Calculated properties

r²SCAN gives V2NbFe in P4/mmm, tetragonal (remark: doubtful) a net spin moment of 0.0 Bohr magnetons per atom.
AM05 predicts that TiTaWMo in Cmm2, orthorhombic has a calculated VBM–CBM gap of 0.0 eV.
HSE predicts that CaGa2S2Se2 in Cccm, orthorhombic has a lowest optical phonon frequency at Γ (imaginary shown as negative) of 52.16 1/cm.
HSE predicts that KBaAs in F-43m, cubic has a calculated Eg^dir of 1.983 eV, a G_VRH of 12.06 GPa, a VRH Young's modulus of 30.97 GPa, a single-crystal elastic constant C11 of 46.21 GPa, a single-crystal elastic constant C12 of 12.72 GPa and a single-crystal elastic constant C44 of 9.66 GPa.